{"formula": "Ca3Mg2In", "sg": "Cmmm", "xc": "DFT (r2SCAN)", "interband part of Im ε(ω) at a photon energy of 0.5 eV": 54, "interband part of Im ε(ω) at a photon energy of 0.75 eV": 18, "interband part of Im ε(ω) at a photon energy of 1 eV": 6.6, "interband part of Im ε(ω) at a photon energy of 1.25 eV": 7.2, "interband part of Im ε(ω) at a photon energy of 1.5 eV": 10, "interband part of Im ε(ω) at a photon energy of 2 eV": 15}
{"formula": "LaY₄Mg", "sg": "P4/mmm", "xc": "DFT (r2SCAN)", "interband part of Im ε(ω) at a photon energy of 3 eV": 9.9, "interband part of Im ε(ω) at a photon energy of 5 eV": 3.3}
{"formula": "LaNiGa₂", "sg": "Cmmm", "xc": "DFT (r2SCAN)", "interband part of Im ε(ω) at a photon energy of 0.5 eV": 39, "interband part of Im ε(ω) at a photon energy of 0.75 eV": 34, "interband part of Im ε(ω) at a photon energy of 1 eV": 28, "interband part of Im ε(ω) at a photon energy of 1.25 eV": 21, "interband part of Im ε(ω) at a photon energy of 1.5 eV": 20, "interband part of Im ε(ω) at a photon energy of 2 eV": 15}
{"formula": "Hf₂Ir₅GaB₂", "sg": "P4/mbm", "xc": "DFT (r2SCAN)", "interband part of Im ε(ω) at a photon energy of 0.5 eV": 26, "interband part of Im ε(ω) at a photon energy of 0.75 eV": 23, "interband part of Im ε(ω) at a photon energy of 1 eV": 16, "interband part of Im ε(ω) at a photon energy of 1.25 eV": 13, "interband part of Im ε(ω) at a photon energy of 1.5 eV": 14, "interband part of Im ε(ω) at a photon energy of 2 eV": 13}
{"formula": "MgHfZr2", "sg": "R3m", "xc": "DFT (r2SCAN)", "interband part of Im ε(ω) at a photon energy of 3 eV": 12, "interband part of Im ε(ω) at a photon energy of 5 eV": 7.1}
{"formula": "Mg₂CuAg", "sg": "P4/mmm", "xc": "DFT (r2SCAN)", "interband part of Im ε(ω) at a photon energy of 0.5 eV": 12, "interband part of Im ε(ω) at a photon energy of 0.75 eV": 21, "interband part of Im ε(ω) at a photon energy of 1 eV": 11, "interband part of Im ε(ω) at a photon energy of 1.25 eV": 10, "interband part of Im ε(ω) at a photon energy of 1.5 eV": 13, "interband part of Im ε(ω) at a photon energy of 2 eV": 20}
{"formula": "TiAgB", "sg": "R3m", "xc": "DFT (r2SCAN)", "interband part of Im ε(ω) at a photon energy of 0.5 eV": 61, "interband part of Im ε(ω) at a photon energy of 0.75 eV": 54, "interband part of Im ε(ω) at a photon energy of 1 eV": 69, "interband part of Im ε(ω) at a photon energy of 1.25 eV": 54, "interband part of Im ε(ω) at a photon energy of 1.5 eV": 31, "interband part of Im ε(ω) at a photon energy of 2 eV": 14}
{"formula": "LaSc", "sg": "P4/mmm", "xc": "DFT (r2SCAN)", "interband part of Im ε(ω) at a photon energy of 0.5 eV": 48, "interband part of Im ε(ω) at a photon energy of 0.75 eV": 44, "interband part of Im ε(ω) at a photon energy of 1 eV": 39, "interband part of Im ε(ω) at a photon energy of 1.25 eV": 33, "interband part of Im ε(ω) at a photon energy of 1.5 eV": 25, "interband part of Im ε(ω) at a photon energy of 2 eV": 19}
{"formula": "V₆InGa", "sg": "Pm3̄", "xc": "DFT (r2SCAN)", "interband part of Im ε(ω) at a photon energy of 0.5 eV": 69, "interband part of Im ε(ω) at a photon energy of 0.75 eV": 47, "interband part of Im ε(ω) at a photon energy of 1 eV": 39, "interband part of Im ε(ω) at a photon energy of 1.25 eV": 34, "interband part of Im ε(ω) at a photon energy of 1.5 eV": 27, "interband part of Im ε(ω) at a photon energy of 2 eV": 25}
{"formula": "SrMg₂Pt₃", "sg": "P6/mmm", "xc": "DFT (r2SCAN)", "interband part of Im ε(ω) at a photon energy of 3 eV": 7.6, "interband part of Im ε(ω) at a photon energy of 5 eV": 4.7}
{"formula": "BaNi₂Al₉", "sg": "P6/mmm", "xc": "DFT (r2SCAN)", "interband part of Im ε(ω) at a photon energy of 0.5 eV": 52, "interband part of Im ε(ω) at a photon energy of 0.75 eV": 28, "interband part of Im ε(ω) at a photon energy of 1 eV": 20, "interband part of Im ε(ω) at a photon energy of 1.25 eV": 31, "interband part of Im ε(ω) at a photon energy of 1.5 eV": 34, "interband part of Im ε(ω) at a photon energy of 2 eV": 35}
{"formula": "ScZrCSe", "sg": "P-6m2", "xc": "DFT (r2SCAN)", "interband part of Im ε(ω) at a photon energy of 3 eV": 11, "interband part of Im ε(ω) at a photon energy of 5 eV": 10}